DFT results

compound, symmetry, system, method, remark, result
"initially bare CoSi2(111), ending in a Si-Co-Si trilayer, after adsorbing 8.2 F per nm²", -, 1.10 nm² cell, r2SCAN+rVV10, -, electron work function 6.94 eV; shift in work function (ΔΦ) caused by the surface modification 1.61 eV
Cu, Fm-3m, "W_Cu–Cl_Cu defect pair, supercell, N_sites = 108", r2SCAN, this method missed its lab check on indium's pairs in Cu and Ag, binding energy Eb in the most energetically favorable arrangement identified (positive values indicate attraction) 0.099 eV
low-density amorphous InGaZnO4 (5.53 g/cm³), -, "Zn atom (bonded to 5 O at 1.90 to 2.27 Å), quenched structure 4, no defects", HSE06 on r2SCAN geometries, such values missed their lab check; a learned potential made the glass, QCC C_Q for Zn-67 -22.4 MHz
amorphous SiO2 surface with OH at an areal density of 4.1 nm⁻², -, "Sn atom (in a molecule with no bond to the surface; bonded to 4 N) of intact adsorbed Sn(NMe2)4, θ = 0.69 nm⁻²", PBEsol ΔSCF on r2SCAN+rVV10 geometries, "its lab check passed, but had no case like this; one small patch, and a learned potential made the glass; the surface is metastable, as it has a lower form; its calibration, in a metal, may not carry over; at best metastable, as a reacted form is lower", Sn 3d5/2 XPS peak position on a binding-energy scale zeroed at the adsorbate-free surface's vacuum level and calibrated with one measured line 492.20 eV